DFT results

Crystal & Space group & System & Method & Remark & Energy above its best site as an adatom on the terrace [eV] \\
\hline
Rh & #225 & cobalt as a solute on the (111) face, unreconstructed, with the B step (close-packed, with a triangular microfacet), on the vicinal (332) surface with terraces 12.3 Å wide, one Co per 8.0 Å of step, with Co as an adatom on the terrace, in an fcc hollow & DFT-PBEsol & not checked against measurements; on a coarse k-mesh & 0.10 \\